Simulation summary

DFT (r2SCAN) run on tetragonal YAg2Zn2 (#139) finished: Y-site Vzz = 3.64 ×10²¹ V/m², (Vxx − Vyy)/Vzz at the Y site = 0.00, Ag-site Vzz = -4.14 ×10²¹ V/m², (Vxx − Vyy)/Vzz at the Ag site = 0.00, Zn-site Vzz = -1.61 ×10²¹ V/m², (Vxx − Vyy)/Vzz at the Zn site = 0.00
DFT (r2SCAN) run on orthorhombic Ca6Au2Ga (#69) finished: Ga-site Vzz = 1.22 ×10²¹ V/m², (Vxx − Vyy)/Vzz at the Ga site = 0.70, Ga quadrupolar coupling magnitude = 5.05 MHz, highest Ga NQR frequency = 2.73 MHz